H interstitial near the amorphous Y2O3/amorphous SiO2 interface (5.6 Å deep in a-Y2O3 from interface 2, 1 O + 1 Y bonded in charge state +1, 4 Y bonded in charge state -2) was studied in TASK (remark: one site in one model; the glass itself may hold the carrier; its depth differs with its charge; the same calculation in HSE06 missed its lab check), where its ε(-1/-2) − E_VBM, a-Y2O3 equals 5.10 eV.